First-principles data

With r²SCAN, we obtain for an O atom (bonded to 2 In and 1 Ga; to 2 In and 2 Ga without the defect; 2.73 Å from the defect) at an O vacancy with one H 3.4 Å away (charge -1; as H on metal; the missing O was bonded to 3 In and 1 Ga; the metals nearest to the vacant site are In at 1.5 Å, In at 2.0 Å, Ga at 2.2 Å, In at 3.3 Å and Ga at 3.6 Å) in non-crystalline In-Ga oxide of metal composition In:Ga = 1:1 (remark: not checked against measurements; a learned potential made the glass; metals trap two of the electrons, and in HSE06 such forms are almost never as stable as charge +1; without the cell's charged background, about 0.2 eV higher per unit of positive charge; with the core hole its sign may differ) an initial-state oxygen 1s core-electron binding energy minus its mean value in the film without defects of 0.09 eV and an O 1s BE shift (initial state only, same atom, defective minus pristine) of -0.05 eV.
Calculations on an O atom (bonded to 2 In and 1 Ga; 3.76 Å from the defect) at interstitial H (charge +1; as a hydroxyl; nearest metals Zn at 2.3 Å, In at 2.4 Å, In at 2.6 Å, In at 2.7 Å and In at 3.5 Å) in amorphous In-Ga-Zn-O (In:Ga:Zn = 3:2:1) with r²SCAN (remark: not checked against measurements; a learned potential made the glass; without the cell's charged background, about 0.2 eV higher per unit of positive charge; with the core hole its sign may differ) yield an initial-state oxygen 1s core-electron binding energy minus its mean value in the film without defects of 0.17 eV and an O 1s BE shift (initial state only, same atom, defective minus pristine) of 0.13 eV.
With r²SCAN, we obtain for an O atom (bonded to 4 In; 3.43 Å from the defect) at an O vacancy holding one H (charge -1; as H on metal; the missing O was bonded to 3 In; nearest metals In at 1.4 Å, In at 2.2 Å, In at 2.6 Å, In at 3.6 Å and Ga at 3.8 Å) in amorphous In-Ga-Zn-O (In:Ga:Zn = 4:1:1) (remark: not checked against measurements; a learned potential made the glass; metals trap two of the electrons, and in HSE06 such forms are almost never as stable as charge +1; includes a lasting rearrangement of the glass; without the cell's charged background, about 0.2 eV higher per unit of positive charge; with the core hole its sign may differ) an initial-state oxygen 1s core-electron binding energy minus its mean value in the film without defects of -0.02 eV and an O 1s BE shift (initial state only, same atom, defective minus pristine) of 0.23 eV.
With r²SCAN, we obtain for an O atom (bonded to 1 In and 2 Ga; 1.70 Å from the defect) at interstitial H (charge -1; as a hydroxyl; nearest metals Ga at 2.4 Å, In at 2.6 Å, Ga at 2.6 Å, Ga at 2.9 Å and In at 3.2 Å) in non-crystalline In-Ga oxide of metal composition In:Ga = 1:5 (remark: not checked against measurements; a learned potential made the glass; metals trap two of the electrons, and in HSE06 such forms are almost never as stable as charge +1; includes a lasting rearrangement of the glass; without the cell's charged background, about 0.2 eV higher per unit of positive charge; with the core hole its sign may differ) an initial-state oxygen 1s core-electron binding energy minus its mean value in the film without defects of 0.10 eV and an O 1s BE shift (initial state only, same atom, defective minus pristine) of 0.31 eV.
Calculations on an O atom (bonded to 1 Ga and 3 Zn; 3.64 Å from the defect) at interstitial H (charge -1; as H on metal; nearest metals Zn at 1.6 Å, Zn at 1.6 Å, Zn at 2.8 Å, Zn at 2.9 Å and Zn at 3.2 Å) in non-crystalline Ga-Zn oxide of metal composition Ga:Zn = 1:5 with r²SCAN (remark: not checked against measurements; a learned potential made the glass; usually not the lowest form at this charge; includes a lasting rearrangement of the glass; without the cell's charged background, about 0.2 eV higher per unit of positive charge; with the core hole its sign may differ) yield an initial-state oxygen 1s core-electron binding energy minus its mean value in the film without defects of 0.54 eV and an O 1s BE shift (initial state only, same atom, defective minus pristine) of 0.01 eV.
With r²SCAN, we obtain for an O atom (bonded to 3 In and 1 Zn; 3.23 Å from the defect) at interstitial H (charge +1; as a hydroxyl; nearest metals Ga at 2.5 Å, In at 2.7 Å, In at 3.0 Å, Zn at 3.0 Å and Ga at 3.1 Å) in amorphous In-Ga-Zn-O (In:Ga:Zn = 1:2:1) (remark: not checked against measurements; a learned potential made the glass; without the cell's charged background, about 0.2 eV higher per unit of positive charge; with the core hole its sign may differ) an initial-state oxygen 1s core-electron binding energy minus its mean value in the film without defects of 0.33 eV and an O 1s BE shift (initial state only, same atom, defective minus pristine) of 0.04 eV.
With r²SCAN, we obtain for an O atom (neighbours Ga at 1.93 Å (which has 5 O), Zn at 2.08 Å (5 O), In at 2.18 Å (6 O), In at 2.34 Å (6 O)) in amorphous In-Ga-Zn-O (In:Ga:Zn = 3:1:1) (undefected host, quenched structure no. 7) (remark: not checked against measurements; a learned potential made the glass) an initial-state oxygen 1s core-electron binding energy minus its mean value in the film without defects of -0.54 eV.
With r²SCAN, we obtain for an O atom (bonded to 2 Ga and 2 Zn; 3.27 Å from the defect) at an O vacancy with one H 2.1 Å away (charge -1; as H on metal; the missing O was bonded to 3 Ga; the metals nearest to the vacant site are Ga at 1.5 Å, Ga at 1.7 Å, Ga at 2.5 Å, Ga at 3.5 Å and Zn at 3.5 Å) in non-crystalline Ga-Zn oxide of metal composition Ga:Zn = 5:1 (remark: not checked against measurements; a learned potential made the glass; metals trap two of the electrons; without the cell's charged background, about 0.2 eV higher per unit of positive charge; with the core hole its sign may differ) an initial-state oxygen 1s core-electron binding energy minus its mean value in the film without defects of -0.02 eV and an O 1s BE shift (initial state only, same atom, defective minus pristine) of -0.49 eV.
Calculations on an O atom (bonded to 4 In; 3.14 Å from the defect) at an O vacancy with one H 2.1 Å away (charge -1; as H on metal; the missing O was bonded to 3 In; the metals nearest to the vacant site are In at 1.6 Å, In at 1.8 Å, In at 2.1 Å, In at 3.6 Å and In at 3.8 Å) in In2O3 in the amorphous state with r²SCAN (remark: not checked against measurements; a learned potential made the glass; it may ionize in a larger cell; metals trap two of the electrons, and in HSE06 such forms are almost never as stable as charge +1; without the cell's charged background, about 0.2 eV higher per unit of positive charge; with the core hole its sign may differ) yield an initial-state oxygen 1s core-electron binding energy minus its mean value in the film without defects of -0.06 eV and an O 1s BE shift (initial state only, same atom, defective minus pristine) of -0.01 eV.
Calculations on an O atom (bonded to 2 In and 2 Zn; 3.31 Å from the defect) at interstitial H (charge -1; as a hydroxyl; nearest metals Zn at 2.4 Å, In at 2.5 Å, Zn at 2.6 Å, In at 2.8 Å and In at 3.1 Å) in amorphous In-Zn oxide (In:Zn = 2:1) with r²SCAN (remark: not checked against measurements; a learned potential made the glass; metals trap two of the electrons, and in HSE06 such forms are almost never as stable as charge +1; includes a lasting rearrangement of the glass; without the cell's charged background, about 0.2 eV higher per unit of positive charge; with the core hole its sign may differ) yield an initial-state oxygen 1s core-electron binding energy minus its mean value in the film without defects of 0.42 eV and an O 1s BE shift (initial state only, same atom, defective minus pristine) of -0.04 eV.
Calculations on an O atom (bonded to 4 Zn; 3.79 Å from the defect) at an O vacancy (charge 0; the missing O was bonded to 1 Ga and 2 Zn; nearest metals Zn at 1.3 Å, Ga at 1.6 Å, Zn at 2.2 Å, Zn at 3.4 Å and Ga at 3.4 Å) in amorphous Ga-Zn oxide (Ga:Zn = 1:2) with r²SCAN (remark: not checked against measurements; a learned potential made the glass; with the core hole its sign may differ) yield an initial-state oxygen 1s core-electron binding energy minus its mean value in the film without defects of 0.30 eV and an O 1s BE shift (initial state only, same atom, defective minus pristine) of 0.12 eV.
With r²SCAN, we obtain for an O atom (of a hydroxyl; neighbours Ga at 1.98 Å (which has 3 O), Ga at 2.14 Å (5 O), In at 2.26 Å (5 O); H at 0.973 Å; 0.97 Å from the defect) at interstitial H (charge -1; as a hydroxyl; nearest metals Ga at 2.4 Å, Ga at 2.7 Å, Ga at 2.7 Å, Zn at 2.7 Å and Zn at 2.7 Å) in amorphous In-Ga-Zn oxide (In:Ga:Zn = 1:3:2) (remark: not checked against measurements; a learned potential made the glass; metals trap two of the electrons, and in HSE06 such forms are almost never as stable as charge +1; includes a lasting rearrangement of the glass; without the cell's charged background, about 0.2 eV higher per unit of positive charge; with the core hole its sign may differ) an initial-state oxygen 1s core-electron binding energy minus its mean value in the film without defects of 1.13 eV and an O 1s BE shift (initial state only, same atom, defective minus pristine) of 1.67 eV.
With r²SCAN, we obtain for an O atom (bonded to 4 In; 2.61 Å from the defect) at an O vacancy holding one H (charge -1; as H on metal; the missing O was bonded to 2 In and 1 Ga; nearest metals In at 1.8 Å, In at 1.8 Å, Ga at 2.1 Å, In at 3.1 Å and Ga at 3.2 Å) in amorphous In-Ga-Zn oxide (In:Ga:Zn = 4:2:3) (remark: not checked against measurements; a learned potential made the glass; it may ionize in a larger cell; metals trap two of the electrons, and in HSE06 such forms are almost never as stable as charge +1; without the cell's charged background, about 0.2 eV higher per unit of positive charge; with the core hole its sign may differ) an initial-state oxygen 1s core-electron binding energy minus its mean value in the film without defects of 0.09 eV and an O 1s BE shift (initial state only, same atom, defective minus pristine) of -0.08 eV.
With r²SCAN, we obtain for an O atom (bonded to 2 In and 1 Ga; to 2 In, 1 Ga and 1 Zn without the defect; 3.07 Å from the defect) at an O vacancy (charge +2; the missing O was bonded to 2 Ga and 1 Zn; nearest metals Zn at 2.0 Å, Ga at 2.4 Å, Ga at 3.0 Å, Zn at 3.5 Å and In at 3.6 Å) in amorphous In-Ga-Zn-O (In:Ga:Zn = 1:4:1) (remark: not checked against measurements; a learned potential made the glass; without the cell's charged background, about 0.2 eV higher per unit of positive charge; with the core hole its sign may differ) an initial-state oxygen 1s core-electron binding energy minus its mean value in the film without defects of 0.08 eV and an O 1s BE shift (initial state only, same atom, defective minus pristine) of -0.17 eV.
Calculations on an O atom (bonded to 1 In and 2 Ga; 3.71 Å from the defect) at an O vacancy (charge +2; the missing O was bonded to 1 In and 2 Ga; nearest metals In at 2.0 Å, Ga at 2.3 Å, Ga at 2.5 Å, Ga at 3.5 Å and Ga at 3.7 Å) in amorphous In-Ga-Zn-O (In:Ga:Zn = 2:3:1) with r²SCAN (remark: not checked against measurements; a learned potential made the glass; includes a lasting rearrangement of the glass; without the cell's charged background, about 0.2 eV higher per unit of positive charge; with the core hole its sign may differ) yield an initial-state oxygen 1s core-electron binding energy minus its mean value in the film without defects of -0.40 eV and an O 1s BE shift (initial state only, same atom, defective minus pristine) of -0.17 eV.
Calculations on an O atom (bonded to 2 In and 1 Ga; 3.39 Å from the defect) at interstitial H (charge -1; as a hydroxyl; nearest metals In at 2.6 Å, In at 2.6 Å, In at 3.0 Å, In at 3.0 Å and Ga at 3.2 Å) in non-crystalline In-Ga oxide of metal composition In:Ga = 3:1 with r²SCAN (remark: not checked against measurements; a learned potential made the glass; it may ionize in a larger cell; metals trap two of the electrons, and in HSE06 such forms are almost never as stable as charge +1; includes a lasting rearrangement of the glass; without the cell's charged background, about 0.2 eV higher per unit of positive charge; with the core hole its sign may differ) yield an initial-state oxygen 1s core-electron binding energy minus its mean value in the film without defects of 0.20 eV and an O 1s BE shift (initial state only, same atom, defective minus pristine) of -0.20 eV.
With r²SCAN, we obtain for an O atom (bonded to 4 In; to 3 In without the defect; 3.98 Å from the defect) at an O vacancy holding one H (charge -1; as H on metal; the missing O was bonded to 3 In and 1 Zn; nearest metals In at 1.6 Å, In at 2.0 Å, Zn at 2.1 Å, In at 2.7 Å and In at 3.4 Å) in amorphous In-Ga-Zn-O (In:Ga:Zn = 5:1:3) (remark: not checked against measurements; a learned potential made the glass; it may ionize in a larger cell; metals trap two of the electrons, and in HSE06 such forms are almost never as stable as charge +1; without the cell's charged background, about 0.2 eV higher per unit of positive charge; with the core hole its sign may differ) an initial-state oxygen 1s core-electron binding energy minus its mean value in the film without defects of 0.12 eV and an O 1s BE shift (initial state only, same atom, defective minus pristine) of 0.13 eV.
With r²SCAN, we obtain for an O atom (bonded to 4 Zn; 3.51 Å from the defect) at an O vacancy holding one H (charge -1; as H on metal; the missing O was bonded to 1 In and 3 Zn; nearest metals In at 1.5 Å, Zn at 1.8 Å, Zn at 1.9 Å, Zn at 2.2 Å and In at 3.3 Å) in non-crystalline In-Zn oxide of metal composition In:Zn = 1:3 (remark: not checked against measurements; a learned potential made the glass; it may ionize in a larger cell; metals trap two of the electrons, and in HSE06 such forms are almost never as stable as charge +1; without the cell's charged background, about 0.2 eV higher per unit of positive charge; with the core hole its sign may differ) an initial-state oxygen 1s core-electron binding energy minus its mean value in the film without defects of -0.07 eV and an O 1s BE shift (initial state only, same atom, defective minus pristine) of -0.07 eV.
With r²SCAN, we obtain for an O atom (bonded to 1 In and 2 Ga; 3.27 Å from the defect) at an O vacancy (charge 0; the missing O was bonded to 1 Ga and 3 Zn; nearest metals Zn at 1.7 Å, Zn at 1.7 Å, Zn at 1.9 Å, Ga at 2.1 Å and Ga at 3.3 Å) in amorphous In-Ga-Zn-O (In:Ga:Zn = 1:3:6) (remark: not checked against measurements; a learned potential made the glass; with the core hole its sign may differ) an initial-state oxygen 1s core-electron binding energy minus its mean value in the film without defects of -0.33 eV and an O 1s BE shift (initial state only, same atom, defective minus pristine) of 0.02 eV.
With r²SCAN, we obtain for an O atom (bonded to 2 In, 1 Ga and 1 Zn; 2.93 Å from the defect) at an O vacancy (charge +2; the missing O was bonded to 1 In, 1 Ga and 1 Zn; nearest metals Ga at 2.4 Å, In at 2.5 Å, Zn at 2.6 Å, Ga at 2.8 Å and Zn at 3.3 Å) in reduced-density amorphous InGaZnO4 (ρ = 5.24 g cm⁻³) (remark: not checked against measurements; a learned potential made the glass; without the cell's charged background, about 0.2 eV higher per unit of positive charge; with the core hole its sign may differ) an initial-state oxygen 1s core-electron binding energy minus its mean value in the film without defects of 0.38 eV and an O 1s BE shift (initial state only, same atom, defective minus pristine) of 0.40 eV.
With r²SCAN, we obtain for an O atom (bonded to 3 Ga; 3.65 Å from the defect) at an O vacancy (charge 0; the missing O was bonded to 3 Ga; nearest metals Ga at 1.7 Å, Ga at 1.7 Å, Ga at 2.1 Å, Ga at 3.1 Å and Ga at 3.2 Å) in Ga2O3 in the amorphous state (remark: not checked against measurements; a learned potential made the glass; with the core hole its sign may differ) an initial-state oxygen 1s core-electron binding energy minus its mean value in the film without defects of -0.47 eV and an O 1s BE shift (initial state only, same atom, defective minus pristine) of -0.07 eV.
Calculations on an O atom (bonded to 1 Ga and 2 Zn; 3.38 Å from the defect) at an O vacancy (charge +2; the missing O was bonded to 4 Zn; nearest metals Zn at 1.8 Å, Zn at 2.1 Å, Zn at 2.4 Å, Zn at 2.5 Å and Ga at 3.0 Å) in non-crystalline Ga-Zn oxide of metal composition Ga:Zn = 1:1 with r²SCAN (remark: not checked against measurements; a learned potential made the glass; without the cell's charged background, about 0.2 eV higher per unit of positive charge; with the core hole its sign may differ) yield an initial-state oxygen 1s core-electron binding energy minus its mean value in the film without defects of 0.27 eV and an O 1s BE shift (initial state only, same atom, defective minus pristine) of 0.20 eV.
With r²SCAN, we obtain for an O atom (bonded to 1 Ga and 2 Zn; 3.25 Å from the defect) at interstitial H (charge -1; as H on metal; nearest metals Ga at 1.6 Å, Zn at 2.1 Å, Zn at 2.8 Å, Ga at 2.9 Å and Zn at 3.5 Å) in non-crystalline Ga-Zn oxide of metal composition Ga:Zn = 2:1 (remark: not checked against measurements; a learned potential made the glass; usually not the lowest form at this charge; includes a lasting rearrangement of the glass; without the cell's charged background, about 0.2 eV higher per unit of positive charge; with the core hole its sign may differ) an initial-state oxygen 1s core-electron binding energy minus its mean value in the film without defects of -0.59 eV and an O 1s BE shift (initial state only, same atom, defective minus pristine) of -0.07 eV.
With r²SCAN, we obtain for an O atom (bonded to 2 In and 2 Zn; 2.83 Å from the defect) (the lower in shift of 2 such) at an O vacancy holding one H (charge -1; as H on metal; the missing O was bonded to 1 In and 3 Zn; nearest metals Zn at 1.9 Å, Zn at 2.1 Å, In at 2.3 Å, Zn at 2.4 Å and Zn at 2.8 Å) in non-crystalline In-Zn oxide of metal composition In:Zn = 1:2 (remark: not checked against measurements; a learned potential made the glass; it may ionize in a larger cell; metals trap two of the electrons, and in HSE06 such forms are almost never as stable as charge +1; without the cell's charged background, about 0.2 eV higher per unit of positive charge; with the core hole its sign may differ) an initial-state oxygen 1s core-electron binding energy minus its mean value in the film without defects of 0.34 eV and an O 1s BE shift (initial state only, same atom, defective minus pristine) of 0.18 eV.
Calculations on an O atom (bonded to 4 Zn; 3.57 Å from the defect) at an O vacancy (charge +2; the missing O was bonded to 1 In and 2 Zn; nearest metals In at 2.1 Å, Zn at 2.3 Å, Zn at 2.4 Å, Zn at 3.1 Å and Zn at 3.1 Å) in amorphous In-Zn oxide (In:Zn = 1:5) with r²SCAN (remark: not checked against measurements; a learned potential made the glass; without the cell's charged background, about 0.2 eV higher per unit of positive charge; with the core hole its sign may differ) yield an initial-state oxygen 1s core-electron binding energy minus its mean value in the film without defects of 0.25 eV and an O 1s BE shift (initial state only, same atom, defective minus pristine) of -0.01 eV.
Calculations on an O atom (bonded to 1 In and 2 Ga; 2.42 Å from the defect) at interstitial H (charge -1; as H on metal; nearest metals Ga at 1.6 Å, In at 2.5 Å, Ga at 2.7 Å, Ga at 2.8 Å and In at 3.5 Å) in non-crystalline In-Ga oxide of metal composition In:Ga = 1:2 with r²SCAN (remark: not checked against measurements; a learned potential made the glass; usually not the lowest form at this charge; includes a lasting rearrangement of the glass; without the cell's charged background, about 0.2 eV higher per unit of positive charge; with the core hole its sign may differ) yield an initial-state oxygen 1s core-electron binding energy minus its mean value in the film without defects of -0.08 eV and an O 1s BE shift (initial state only, same atom, defective minus pristine) of -0.24 eV.
Calculations on an O atom (bonded to 4 In; 3.22 Å from the defect) at an O vacancy with one H 2.6 Å away (charge -1; as H on metal; the missing O was bonded to 1 In, 1 Ga and 2 Zn; the metals nearest to the vacant site are Ga at 1.6 Å, In at 1.7 Å, Zn at 2.2 Å, Zn at 2.3 Å and Zn at 3.6 Å) in amorphous In-Ga-Zn oxide (In:Ga:Zn = 2:1:1) with r²SCAN (remark: not checked against measurements; a learned potential made the glass; metals trap two of the electrons, and in HSE06 such forms are almost never as stable as charge +1; without the cell's charged background, about 0.2 eV higher per unit of positive charge; with the core hole its sign may differ) yield an initial-state oxygen 1s core-electron binding energy minus its mean value in the film without defects of 0.06 eV and an O 1s BE shift (initial state only, same atom, defective minus pristine) of 0.03 eV.
With r²SCAN, we obtain for an O atom (bonded to 2 In and 1 Ga; 3.58 Å from the defect) at an O vacancy (charge 0; the missing O was bonded to 3 In and 1 Ga; nearest metals In at 2.0 Å, In at 2.1 Å, In at 2.1 Å, Ga at 2.3 Å and Ga at 4.0 Å) in non-crystalline In-Ga oxide of metal composition In:Ga = 2:1 (remark: not checked against measurements; a learned potential made the glass; it may ionize in a larger cell; with the core hole its sign may differ) an initial-state oxygen 1s core-electron binding energy minus its mean value in the film without defects of 0.40 eV and an O 1s BE shift (initial state only, same atom, defective minus pristine) of 0.18 eV.
Calculations on an O atom (bonded to 2 In and 2 Zn; 3.03 Å from the defect) at interstitial H (charge -1; as H on metal; nearest metals In at 1.9 Å, Zn at 2.0 Å, In at 2.2 Å, In at 3.0 Å and In at 3.4 Å) in non-crystalline In-Zn oxide of metal composition In:Zn = 1:1 with r²SCAN (remark: not checked against measurements; a learned potential made the glass; usually not the lowest form at this charge; includes a lasting rearrangement of the glass; without the cell's charged background, about 0.2 eV higher per unit of positive charge; with the core hole its sign may differ) yield an initial-state oxygen 1s core-electron binding energy minus its mean value in the film without defects of -0.17 eV and an O 1s BE shift (initial state only, same atom, defective minus pristine) of -0.04 eV.
Calculations on an O atom (bonded to 2 In and 2 Zn; 3.78 Å from the defect) at interstitial H (charge -1; as a hydroxyl; nearest metals Zn at 2.5 Å, Zn at 2.5 Å, Zn at 2.7 Å, Ga at 2.8 Å and In at 3.1 Å) in amorphous In-Ga-Zn-O (In:Ga:Zn = 1:1:2) with r²SCAN (remark: not checked against measurements; a learned potential made the glass; it may ionize in a larger cell; metals trap two of the electrons, and in HSE06 such forms are almost never as stable as charge +1; includes a lasting rearrangement of the glass; without the cell's charged background, about 0.2 eV higher per unit of positive charge; with the core hole its sign may differ) yield an initial-state oxygen 1s core-electron binding energy minus its mean value in the film without defects of -0.15 eV and an O 1s BE shift (initial state only, same atom, defective minus pristine) of -0.19 eV.